First-principles data

[DFT-r2SCAN] CdHg4SSe4 in I-4m2, (100) surface, 8.6 Å film: mean distance to the nearest neighbour = 2.572 Å, distance between the film's outermost nuclei = 7.223 Å, shortest distance between two atoms = 2.481 Å
[DFT-HSE06] Hg2Cd2MgTe5(11-20) slab in R3m, 9.2 Å film: mean distance to the nearest neighbour = 2.773 Å, distance between the film's outermost nuclei = 7.487 Å, shortest distance between two atoms = 2.744 Å
[DFT-r2SCAN] CoPdGe2Si2 in R3m, (11-20) surface, 5.9 Å film: mean distance to the nearest neighbour = 2.328 Å, distance between the film's outermost nuclei = 4.692 Å, shortest distance between two atoms = 2.280 Å
[DFT-r2SCAN] Sc5BiTe4 in Immm, (010) surface, 11.7 Å film: mean distance to the nearest neighbour = 2.902 Å, distance between the film's outermost nuclei = 9.688 Å, shortest distance between two atoms = 2.848 Å
[DFT-HSE06] Sn3Sr2O8(110) slab in C2/m, 5.6 Å film: mean distance to the nearest neighbour = 2.068 Å, distance between the film's outermost nuclei = 4.063 Å, shortest distance between two atoms = 1.912 Å
[DFT-PBEsol] AlGa4N2As3(11-20) slab in R3m, 7.3 Å film: mean distance to the nearest neighbour = 2.142 Å, distance between the film's outermost nuclei = 7.010 Å, shortest distance between two atoms = 1.840 Å
[DFT-r2SCAN] GaIn6Mg5(001) slab in Immm, 13.5 Å film: mean distance to the nearest neighbour = 3.110 Å, distance between the film's outermost nuclei = 11.56 Å, shortest distance between two atoms = 3.054 Å
[r²SCAN+rVV10] Pd2SeS3 in Pc, sheet, 1 layer: mean distance to the nearest neighbour = 2.222 Å, height between the outermost atoms = 5.323 Å, lattice constant a = 5.506 Å, lattice constant b = 5.619 Å
[DFT-r2SCAN] ScY4Se4(110) slab in I4/m, 12.3 Å film: mean distance to the nearest neighbour = 2.766 Å, distance between the film's outermost nuclei = 11.26 Å, shortest distance between two atoms = 2.715 Å
[DFT-r2SCAN] Zn5Zr4Ca(110) slab in P4/mmm, 9.5 Å film: mean distance to the nearest neighbour = 2.834 Å, distance between the film's outermost nuclei = 8.165 Å, shortest distance between two atoms = 2.734 Å
[DFT-r2SCAN] AlAgSr2(100) slab in P2_1/m, 11.9 Å film: mean distance to the nearest neighbour = 2.928 Å, distance between the film's outermost nuclei = 9.438 Å, shortest distance between two atoms = 2.633 Å
[DFT-r2SCAN] La6SbBi5(010) slab in C2/m, 13.9 Å film: mean distance to the nearest neighbour = 3.250 Å, distance between the film's outermost nuclei = 11.88 Å, shortest distance between two atoms = 3.154 Å
[DFT-PBEsol] InZnBa2, (110) film, about 14 Å thick, with Ca for the outermost Ba: mean distance to the nearest neighbour = 3.295 Å, height between the outermost atoms = 11.26 Å, distance from a replaced site to the nearest atom of the rest of the film = 3.154 Å
[DFT-r2SCAN] In2Sc3Mg(110) slab in P4/mmm, 10.0 Å film: mean distance to the nearest neighbour = 3.030 Å, distance between the film's outermost nuclei = 8.011 Å, shortest distance between two atoms = 2.984 Å
[DFT-HSE06] CrLaS3(001) slab in Pnma, 6.5 Å film: mean distance to the nearest neighbour = 2.514 Å, distance between the film's outermost nuclei = 5.703 Å, shortest distance between two atoms = 2.426 Å
[DFT-r2SCAN] Zr2MoSi6 in C222, (001) surface, 6.7 Å film: mean distance to the nearest neighbour = 2.575 Å, distance between the film's outermost nuclei = 4.638 Å, shortest distance between two atoms = 2.532 Å